Formula & Space group & Theory & Result \\
\hline
CdSeO3 & Pnma & r²SCAN & 4d orbital population per Cd atom (occupied states) 9.9; mean energy of the filled cadmium 4d states measured from the valence band edge -6.45 eV; 4p orbital population per Se atom (occupied states) 2.1; mean energy of the filled selenium 4p states measured from the valence band edge -4.70 eV; 2p orbital population per O atom (occupied states) 5.0; mean energy of the filled oxygen 2p states measured from the valence band edge -2.72 eV \\
Sr₂MnHfO₆ & I4/m & r²SCAN+U & electron DOS effective mass 2.1 m₀; effective density of states at the conduction band edge at 300 K 7.4e+19 cm^-3; energy separation to the next conduction band of the same spin 0.03 eV; mh 1.9 m₀; valence-band density-of-states effective mass 5.6 m₀; NV (300 K) 3.3e+20 cm^-3 \\
LaAg3In2 & C2/m & r²SCAN & ρ × λ (worst axis) 37.0 ×10⁻¹⁶ Ω m² \\
KNaNdNbO₅ & P4/nmm & r²SCAN & 3p orbital population per K atom (occupied states) 6.0; mean energy of the filled potassium 3p states measured from the valence band edge -12.70 eV; 5d orbital population per Nd atom (occupied states) 1.2; mean energy of the filled neodymium 5d states measured from the valence band edge -2.58 eV; 4d orbital population per Nb atom (occupied states) 2.6; mean energy of the filled niobium 4d states measured from the valence band edge -3.36 eV \\
Ca₂VN₃ & C2/c & r²SCAN & electron DOS effective mass 4.7 m₀; effective density of states at the conduction band edge at 300 K 2.5e+20 cm^-3; energy separation between the two lowest conduction bands 0.00 eV; mh 1.5 m₀; valence-band density-of-states effective mass 2.4 m₀; NV (300 K) 9.5e+19 cm^-3 \\
CsRb₂ZnCl₅ & I4/mcm & r²SCAN+rVV10 & energy above the convex hull 0.0 meV/atom; atomization energy per atom 3.28 eV/atom; ρ_calc 3.33 g/cc \\
LaY₂Ni₂B₂N₃ & I4/mmm & r²SCAN & atomic volume 12.9 Å³ per atom \\
Cs₃GeCl₇ & P4/mbm & r²SCAN & r2SCAN band gap before spin-orbit correction 2.59 eV \\